With r2SCAN+rVV10, we obtain for a supported In_4 cluster on bare GaAs(110) (unreacted with the surface) (remark: this method missed its lab check; the flat form isn't level) a heaped or upright minus flat-lying energy difference of 0.98 eV.
With r2SCAN+rVV10 in VASP, we obtain for Bi_4 on single-layer WS₂ (unreacted with the surface) (remark: this method missed its lab check) a heaped or upright minus flat-lying energy difference of -1.56 eV.
With PBEsol, we obtain for Ag_5 cluster adsorbed on Rh(111) (unreacted with the surface) (remark: the same calculation in r2SCAN+rVV10 missed its lab check) a heaped or upright minus flat-lying energy difference of 0.73 eV.
With r2SCAN+rVV10, we obtain for a 2-atom Zn cluster on bare θ-TaN(0001), ending in Ta (unreacted with the surface) (remark: this method missed its lab check; the slab's magnetism may be an artefact) a heaped or upright minus flat-lying energy difference of 1.47 eV.
Calculations on a 3-atom Ru cluster on α-cristobalite SiO2(101) with 2.4 OSiMe3 and 2.4 OH per nm² (unreacted with the surface) with rev-vdW-DF2 (remark: the same calculation in r2SCAN+rVV10 missed its lab check; may include a change of the surface itself; an atom lies within the surface; rests on an intact structure that is metastable against reacting with the surface; the flat form isn't level) yield a heaped or upright minus flat-lying energy difference of -0.01 eV.
Calculations on W4 cluster adsorbed on graphene (unreacted with the surface) with rev-vdW-DF2 (remark: the same calculation in r2SCAN+rVV10 missed its lab check) yield a heaped or upright minus flat-lying energy difference of -1.00 eV.
Calculations on a supported Re_2 cluster on bare GaN(101̄0) (unreacted with the surface) with HSE06+D3(BJ)//r2SCAN+rVV10 (remark: the same calculation in r2SCAN+rVV10 missed its lab check; rests on an intact structure that is metastable against reacting with the surface) yield a heaped or upright minus flat-lying energy difference of 1.48 eV.
Calculations on a supported Sb_4 cluster on bare InP(110) (unreacted with the surface) with rev-vdW-DF2 (remark: the same calculation in r2SCAN+rVV10 missed its lab check) yield a heaped or upright minus flat-lying energy difference of 0.41 eV.